With r2SCAN, we obtain for an O atom (bonded to 1 Ga and 2 Zn at 1.83 to 2.02 Å) in non-crystalline InGaZnO₄ formed by cooling at 270 kelvin per picosecond (defect-free, quenched sample 7) (remark: such values missed their lab check; a learned potential made the glass) a C_Q (e²qQ/h) of ¹⁷O of 4.43 MHz and a η_Q of 0.81.

With r²SCAN+rVV10, we obtain for a Si_3≡Si• defect near the interface of the HfO₂/SiO₂/Si(001) stack (0.6 Å into the Si from interface 4, the lower (001) face of Si against SiO2, total charge 0, reaction: Si• + NH3 → Si-NH2 + H) (remark: one path at one site in one model; the released atom ends up bonded, not free; the bonds that change differ from those named; not checked against measurements) an E_IS − E(DB⁰) − E(NH₃, gas) of -0.44 eV and a transition-state energy relative to the isolated neutral dangling bond and gas-phase NH₃ of 0.89 eV.

Calculations on pseudomorphic Ti on Zr(0001) with PBEsol (remark: the same calculation in r2SCAN+rVV10 missed its lab check on wetting; a layer relaxed to another structure in this method) yield a formation energy per atom of monolayer 3 relative to the unstrained bulk metal of 0.18 eV.

Calculations on a 5-atom Ni cluster on bare α-Al2O3(0001) (lowest form found, unreacted with the surface) with r²SCAN+rVV10 (remark: this method missed its lab check; the flat form isn't level) yield an average adatom–adatom binding energy per atom of the cluster, isolated-adatom reference (positive = attractive) of 1.31 eV, a detachment energy of one atom to an isolated adatom of 2.28 eV, an energy per metal atom referenced to the bulk phase of the metal of 1.51 eV, a binding energy per atom relative to free atoms (positive = bound) of 3.34 eV and a fragmentation energy into adsorbed clusters of 3 and 2 atoms of 2.59 eV.

Calculations on a 5-layer stack of WS2 in AbA BcB CaC AcA BaB stacking (sites lettered from the bottom, anions in capitals) with r²SCAN+rVV10 (remark: not checked against measurements) yield a site-averaged electrostatic potential difference φ_5 − φ_4 (layers indexed bottom to top) of 46.9 mV and an areal density of electrons transferred upward from layer 4 to layer 5 of -1.65 ×10¹² cm⁻².

With r²SCAN on HSE06 geometries, we obtain for a vacancy–vacancy defect pair (VSi–VSi) in c-elemental silicon (charge +1, spin 1/2, about C2h symmetry, nucleus: Si with 3 Si at 2.33 to 2.34 Å, with the most spin, mean of 2 alike) (remark: the ground state is unsure; not the lowest state that a search found; the isotropic part lacks core polarization) an isotropic part of the ²⁹Si hyperfine tensor of -220 MHz and a b(²⁹Si) (A∥ = a + 2b) of -37.6 MHz.

Calculations on Hf3Te2 (I4/mmm) (r2SCAN structure) with r²SCAN + spin-orbit coupling + Boltzmann transport with a constant mean free path (remark: not checked against measurements; without dispersion, so weakly bound layers or chains may lie too far apart) yield a transverse ordinary magnetoresistance Δρ/ρ_0 (three-axis mean, B × mean free path = 100 T·nm) of 1.0 %, a transverse ordinary magnetoresistance Δρ/ρ_0 (three-axis mean, B × mean free path = 1000 T·nm) of 41 %, a longitudinal orbital magnetoresistance Δρ/ρ at Bℓ = 100 T nm, averaged over three axes of 0.38 % and a longitudinal orbital magnetoresistance Δρ/ρ at Bℓ = 1000 T nm, averaged over three axes of 15 %.

Calculations on the gas-phase dissociation LuOF → LuO + F with PBE0-D3(BJ)//ωB97X-D3(BJ) (remark: not checked against measurements) yield a BDE at 0 K of 5.54 eV.

Calculations on the first intermediate in the aqueous cleavage of the Zr-O bond of ZrF3-OZr(OH)3 (a cluster model of ZrO2) by HF with H3O⁺ (3 further explicit waters, etchant at 1 mol/L, its parts already together, a path on which the metal first binds the new group; at this point: with the bond whole and a new group other than water on the metal) with B3LYP-D4/C-PCM yield a zirconium–oxygen separation along the bond to the leaving group of 2.187 Å.

With HSE06 (relaxed in HSE06), we obtain for O-vacancy defect in a-In-Ga-Zn-O of metal composition In:Ga:Zn = 3:2:1 (atomic) (remark: a learned potential made the glass; not checked against measurements) an inter-site standard deviation of the lowest single-step vacancy migration energy, charge +2 of 0.37 eV.

With r2SCAN, we obtain for Sn replacing La (SnLa) in A-type lanthanum sesquioxide (charge +1, on the O site with 4 La at 2.37 to 2.45 Å, atom: O with 1 Sn at 2.19 Å and 4 La at 2.61 to 2.86 Å, 2.2 Å from the defect) a ground-state partial charge on oxygen from Bader analysis of -1.39 e and an O Bader charge variation ΔQ with respect to the perfect lattice of 0.05 e.

Calculations on the formation of RhH(CH₃)Cl(CO) from RhCl(CO) and CH₄ by gas-phase oxidative addition with CCSD(T)//ωB97X-D3(BJ) (remark: the same calculation in ωB97M-V missed its lab check on activation energies; its basis overbinds saddles with such heavy atoms, so the barrier is probably too low) yield an enthalpy of activation at 298 K (singlet pathway, from separated reactants) of -19.2 kJ/mol.

With RPBE//r²SCAN+rVV10, we obtain for the hydroxylated (111) face of MgO carrying 13.1 bridge-bonded OH groups per square nanometer, onto which 2.2 HF per square nanometer have been adsorbed (0.92 nm² cell) (remark: a rebuilt layer, which a real surface needn't reach) a shift of the vacuum level from the unmodified surface, relative to the potential deep in the slab of 1.23 eV.

Calculations on a Si dangling bond (backed by three Si) near the interface of HfO2 on Si(001) (0.6 Å into the Si from interface 1, the upper (001) face of Si against HfO2, total charge 0, reaction: Si• + H2O → Si-OH + H) with HISS (remark: one path at one site in one model; the released atom ends up bonded, not free; an end point may not be fully relaxed; not checked against measurements) yield a ΔE = E_final − E_initial of 0.42 eV.

With r²SCAN+rVV10, we obtain for MoO2Cl2 adsorbed on bare Ir(111) (coverage 0.98 per nm², intact) (remark: this method missed its lab check; partly dissociated, with a bond stretched by over 18%; at best metastable, as a reacted form is lower in r2SCAN+rVV10) an E_ads (negative for stable adsorption) of -2.33 eV.

With r²SCAN+rVV10//rev-vdW-DF2, we obtain for SiH₂Cl₂* dissociation to SiHCl₂* + H* at the (321) surface of molybdenum (remark: the same calculation in rev-vdW-DF2 missed its lab check; it probably has a faster way to split; the saddle is mainly another motion than the bond's breaking; further bonds break past the saddle) an E_a from the adsorbed reactant of 0.10 eV and an E_TS − E(gas-phase reactant) of -0.86 eV.

With ωB97X-D3(BJ), we obtain for gaseous FeI2(CO)3⁻ (doublet, anion of: tricarbonyldiiodoiron) an energy of zero-point vibrations of 0.725 eV.

Calculations on a +2 charged peroxide defect (self-trapped holes) in amorphous indium gallium zinc oxide (In:Ga:Zn = 4:1:1) (on atoms within a few Å of an O site at the top of the valence band, originally bonded to Zn at 1.91 Å, Zn at 1.91 Å, In at 2.12 Å) with DD-PBE0 (remark: a learned potential made the glass; not checked against measurements, and a related check on crystals missed; a single hole may be bound too weakly; one site in one model) yield an effective electron correlation energy (U) of -0.64 eV.

With RPBE ΔSCF on r²SCAN+rVV10 geometries, we obtain for a surface Al atom (bonded to 6 Ru and 3 Al, and to C and Mo of the adsorbate; 0.1 Å below the adsorbate-free surface's top heavy atom) beside reacted Mo(CO)6 (split into C5MoO5 (on Al and Ru) and CO (on Al and Ru)) on pristine RuAl(110) (coverage 1.00 per nm²) (remark: its lab check passed, but had no case like this; other products may be lower) an Al 2p3/2 core-level shift with respect to the substrate line of 0.67 eV.

With rev-vdW-DF2, we obtain for C₂H₅* → C₂H₄* + H* on the Si-terminated tetragonal WSi₂(112) surface (remark: this method missed its lab check) an E_a from the adsorbed reactant of 1.84 eV.

With r²SCAN+rVV10 on r²SCAN geometries, we obtain for the recoil ejection of O from the surface of bare wurtzite ZnO(10-10) (kick along the outward normal to the O atom, which has 3 O-Zn bonds to the surface and is outermost, 1.34 nm² cell at 0 K) (remark: not checked against measurements) an energy required to fully detach neutral O without re-optimisation of any atomic positions of 6.32 eV.

With harmonic transition-state theory on r²SCAN+rVV10//rev-vdW-DF2, we obtain for the reaction CH3C(N)NC(CH2)CH2O* + O* → CH3C(N)NC(CH2)CHO* + OH* on Cu(111) (remark: the same calculation in rev-vdW-DF2 missed its lab check on barriers) a 200 °C forward rate constant per site at unit coverages, log10(k/s⁻¹) of 1.0, a 300 °C forward rate constant per site at unit coverages, log10(k/s⁻¹) of 3.1, a 400 °C forward rate constant per site at unit coverages, log10(k/s⁻¹) of 4.6 and a 300 °C reverse rate constant per site at unit coverages, log10(k/s⁻¹) of 0.6.

With r²SCAN on r²SCAN+rVV10 geometries, we obtain for a Cl atom (in ClOS; bonded to S) of reacted SOCl2 (split into ClOS (on Si) and Cl (on Ge)) on H-terminated Si₀.₅Ge₀.₅(100)-(2×1) (one H per dimer atom) (coverage 0.82 per nm²) (remark: one random arrangement of the alloy; other products may be lower) a Bader effective charge of chlorine in the ground state of -0.29 e.

Calculations on LiMg₂Ga (Fm-3m, cubic) with RPBE + Boltzmann transport with electron-phonon scattering (remark: the same calculation in r2SCAN missed its lab check on Hall coefficients for a constant mean free path) yield a low-field Hall coefficient R_0 at T = 295 K of 3.09 ×10⁻¹⁰ m³/C and a 295 K carrier Hall mobility (phonon scattering only) of 13 cm²/(V s).